Computed values

HLE16 gives AlPSeS2 [C2/m, #12] (remark: doubtful) a directionally averaged hole effective mass (harmonic mean) of 0.698 m_0.

r2SCAN gives Hf3InN [Pmmm, #47] a ρ of 12.27 g cm⁻³, a ⟨dNN⟩ of 2.390 Å, a unit-cell edge length a of 3.303 Å, a unit-cell parameter b of 4.314 Å, a lattice parameter c of 6.311 Å and an average distance from the Hf site to its 2 nearest neighbors of 2.213 Å.

PET-OMat-S (machine-learned potential) predicts that Ga2AlPN2 [P3m1, #156] has a ΔEf of -0.40 eV/atom.

r2SCAN predicts that LiNi2Si [Fm-3m] has a density of electronic states g(E) within roughly 0.2 eV on either side of the Fermi level of 0.569 states/eV per atom, an average electron speed at the Fermi level of 5.150 10⁵ m/s, an unscreened plasma energy averaged over polarisation directions of 6.986 eV and a (ρλ)_avg over directions of 6.298 10⁻¹⁶ Ω m².

r2SCAN gives BaSrZnP2 [Cmc2_1, #36] a directionally averaged hole effective mass (harmonic mean) of 0.377 m_0.

r2SCAN predicts that ScAuIn5 [P4/mmm, #123] has a ΔEf of -0.28 eV/atom.

PET-OMat-S (machine-learned potential) gives Cd2HgZnSe4 [Cm, #8] (remark: without LO-TO splitting) a highest-frequency Γ mode without LO–TO splitting of 192 1/cm.

r2SCAN gives TaPdAl [I4mm, #107] a ρλ figure of merit for basal-plane transport of 13.79 10⁻¹⁶ Ω m² and a ρλ along the c-axis of 25.06 10⁻¹⁶ Ω m².

HISS gives HgSn4SeTe4 [I4mm, #107] a theoretical bandgap energy of 0.00 eV.

r2SCAN predicts that Hg4MgS5 [R3m, #160] has a ρ of 6.467 g cm⁻³, a ⟨dNN⟩ of 2.531 Å, a unit-cell edge length a of 4.159 Å, a lattice parameter c of 50.76 Å and an average distance from the Mg site to its 4 nearest neighbors of 2.482 Å.

PBEsol predicts that RbVOBr2Cl2 [C2, #5] has a theoretical bandgap energy of 0.81 eV.

rev-vdW-DF2 predicts that scandium monosilicide [Pnma, #62] (remark: doubtful: it includes the strain energy of another functional's geometry) has a ΔEf of -0.84 eV/atom.